Calculated properties

crystal & theory & remark & formation enthalpy [eV/atom] \\
\hline
Heusler CrFe$_{2}$Al & r2SCAN & doubtful: it includes the strain energy of another functional's geometry & 0.08 \\